Task: estimate the revPBE+D3(BJ) result for the (100) surface of La2GaAlO6 [I4/m] (5.4 Å film) (remark: doubtful: it includes the strain energy of another functional's geometry).
Answer: surface energy σ 1.53 J m⁻²

Q: What does MACE-MPA-0 (machine-learned potential) give for BiSb3STe2Se3 [Cm] (remark: doubtful: it includes the strain energy of another functional's geometry)?
A: The mixing energy relative to BiSb3STe5 and BiSb3SSe5 in the Cm structure is 13.89 meV atom⁻¹.